## Rh(CH3NC(CH3)NCH2)(CO)2 adsorbed on Rh(111) precovered with 23.5 B per nm², 1.57 nm² of surface per periodic cell
rev-vdW-DF2 results
remark: the surface itself rearranges; the layer rearranges into a lower form than its reference; an adsorbed state may be short-lived; the search may have missed a lower arrangement of the layer
longest Rh–C bond in the adsorbed species: 1.94 Å
C–O bond length in the adsorbate: 1.15 Å